First-principles data

amorphous InGaZnO4 of low density (5.24 g/cm³), O atom (bonded to 3 In and 1 Ga at 1.84 to 2.54 Å), defect-free, quenched sample 8 by r2SCAN with semicore states (remark: such values missed their lab check; a learned potential made the glass) -> C_Q(¹⁷O) -2.61 MHz